| Formula | Case | Theory | Remark | Core-level Ga 2p binding-energy shift (relative to its element's mean in the defect-free film, mean over 8 sites where that is Ga) [eV] | Core-level Ga 2p binding-energy shift (relative to its element's mean in the defect-free film, lowest of 8 sites where that is Ga) [eV] | Core-level Ga 2p binding-energy shift (relative to its element's mean in the defect-free film, highest of 8 sites where that is Ga) [eV] |
|---|---|---|---|---|---|---|
| In-Ga-Zn oxide (amorphous, 2:3:1 metal atomic ratio) | nearest metal to an H on metal at an O vacancy holding two H (charge +2) | HSE06 ΔSCF on r2SCAN geometries | not checked against measurements; a learned potential made the glass; without the cell's charged background, about 0.2 eV higher per unit of positive charge; some sites include a lasting rearrangement of the glass | 0.20 | -0.17 | 0.59 |